H-type lanthanum disilicate(100) slab
functional: r2SCAN meta-GGA
surface energy γ: 0.76 J m⁻²

RbHf2Se6(011) slab (space group #71)
functional: r²SCAN+rVV10
surface energy γ: 0.33 J m⁻²

inverse spinel nickel ferrite(110) slab (space group #74)
functional: r²SCAN+U
remark: may be polar
surface energy γ: 1.60 J m⁻²

Ag2CdSnTe3S(010) slab (space group #8)
functional: r²SCAN+rVV10
remark: perhaps lowered by a distortion
surface energy γ: 0.47 J m⁻²

CaCu3Ga2(21-31) slab (space group #191)
functional: r2SCAN meta-GGA
surface energy γ: 1.13 J m⁻²

Tl2Ag2GeTe4 (space group Fmm2), (010) surface
functional: r²SCAN+rVV10
surface energy γ: 0.29 J m⁻²

Mn3Sn(110) slab (space group #225)
functional: r2SCAN meta-GGA
surface energy γ: 0.99 J m⁻²

ZnAlPSe(11-20) slab (space group #160)
functional: r2SCAN meta-GGA
surface energy γ: 0.72 J m⁻²

I-copper tungsten sulfide(001) slab
functional: r²SCAN+D4
surface energy γ: 0.15 J m⁻²

Ta3Zn2N(221) slab (space group #213)
functional: r2SCAN meta-GGA
surface energy γ: 2.61 J m⁻²

Dy2CO(11-2) slab (space group #15)
functional: r2SCAN meta-GGA
surface energy γ: 1.47 J m⁻²

Sr3Pd2(001) slab (space group #139)
functional: r²SCAN+rVV10
surface energy γ: 0.53 J m⁻²

Li2CoGa8(102) slab (space group #123), no spin
functional: r2SCAN meta-GGA
surface energy γ: 0.82 J m⁻²

Li4Ca3Si2N6(111) slab (space group #12)
functional: r2SCAN meta-GGA
surface energy γ: 1.16 J m⁻²

Mn2FeAl3(101) slab (space group #12)
functional: r2SCAN meta-GGA
surface energy γ: 1.80 J m⁻²

AuPb2Sn(110) slab (space group #121)
functional: r²SCAN+rVV10
surface energy γ: 0.54 J m⁻²